Computed values

| Compound | Symmetry | Case | Theory | Result | experiment |
|---|---|---|---|---|---|
| Cu$_4$SnSiO$_8$ | I-4, #82 | - | PBEsol | magnetic moment 0.23 μB/atom | - |
| C | R-3, #148 | - | GW (G0W0 from PBE) | calculated smallest direct gap 6.039 eV | C (diamond, Fd-3m): smallest direct gap = 7.0 eV (approximate, optical spectrum threshold) |
| La3InC | Pm-3m | - | PBEsol | Drude plasma energy (mean over directions) 2.885 eV; resistivity times mean free path, ρλ (mean over directions) 22.58 10⁻¹⁶ Ω m²; Poisson's ratio (Hill average) 0.248; longitudinal speed of sound in a polycrystal 4.080 km/s; transverse speed of sound in a polycrystal 2.361 km/s; elastic Debye temperature 258.3 K | - |
| TiO$_2$ | Fd-3m, #227 | +2.4% (001) biaxial strain | PBEsol | energy relative to the unstrained cell 5.202 meV/atom; mean in-plane stress, positive in tension 1.506 GPa | - |